reaction IrO(MeCp)* → IrO* + (MeCp)* on Ir(100) by rev-vdW-DF2 => stretched Ir-C bond length in the TS geometry (bond breaking) 2.28 Å, absolute value of the transition-state imaginary frequency, frozen slab 112 cm-1, Q$_{ads}$^TS (Bader, net) -0.20 e, zero-point energy contribution to the forward activation barrier -0.02 eV